Ni(OH)2 (R-3m) by r²SCAN+rVV10 => net magnetization 0.00 μ_B/atom